HSE06 hybrid DFT predicts that La interstitial migration in β-silicon nitride (triply positive) has a barrier to migration in the [0 0 1] direction of 0.31 eV.

HSE06 hybrid DFT predicts that H interstitial migration in 4H-silicon carbide (singly positive) has a barrier to migration along the (0 0 1) plane of 0.56 eV.

r2SCAN meta-GGA gives H migration by the interstitial mechanism in Al2O3 (corundum, charge -1) (remark: this method missed its lab check) a 3D migration barrier of 1.46 eV.

HSE06 hybrid DFT predicts that O-vacancy-assisted migration of O-site N in rutile germanium dioxide (singly positive) has a 3D migration barrier of 2.62 eV and a highest saddle-point energy for solute jumps of 2.62 eV.

r2SCAN meta-GGA predicts that Ta interstitial migration in gallium phosphide (doubly positive, unpaired electrons: 3) (remark: If the spin changes on the way, to 1 unpaired electrons, the barrier in r2SCAN could be as low as 1.89 eV; If the spin changes on the way, to 1 unpaired electrons, the barrier in HSE06 could be as low as 2.06 eV) has a 3D migration barrier of 2.10 eV.

r2SCAN meta-GGA predicts that P interstitial migration in β-gallium oxide (net charge +5) (remark: In r2SCAN a form with the displaced host atom further from the guest, or the host further rearranged, lies up to 0.2 eV below the lowest compact form) has a barrier to migration in the [0 1 0] direction of 2.39 eV and an upper-bound estimate of the three-dimensional migration energy barrier of 3.38 eV.

RPA+ on HSE06's orbitals gives Mg interstitial migration in gallium nitride (doubly positive) (remark: this method missed its lab check) a 3D migration barrier of 2.15 eV.

CCSD(T) embedded in RPA+ gives Cr migration by the interstitial mechanism in HfO2 (polar orthorhombic, charge 0, unpaired electrons: 2) (remark: If the spin changes on the way, to 4 unpaired electrons, the barrier in r2SCAN could be as low as 1.75 eV; If the spin changes on the way, to 4 unpaired electrons, the barrier in HSE06 could be as low as 1.60 eV; The program warned of embedding_open_shell_cut; this method missed its lab check) a ΔE$_{m}$ ([0 0 1] direction) of 2.50 eV.

RPA+ on r2SCAN's orbitals predicts that Al migration by the interstitial mechanism in GaAs (zinc-blende, charge +1) has a 3D migration barrier of 1.42 eV.

HSE06 hybrid DFT predicts that Pd interstitial migration in zinc-blende boron arsenide (net charge 0) (remark: this method missed its lab check) has a 3D migration barrier of 1.09 eV.

RPA+ on HSE06's orbitals gives Si interstitial migration in zinc-blende boron nitride (net charge 0) (remark: At the highest saddle the closed shell isn't the lowest electronic state; r2SCAN's value in the smaller cell, where this and the later corrections are taken, differs from the larger cell's by 0.22 eV; this method missed its lab check) a 3D migration barrier of 6.01 eV.

HSE06 hybrid DFT predicts that Ta interstitial migration in indium phosphide (net charge +4, unpaired electrons: 1) has a 3D migration barrier of 1.91 eV.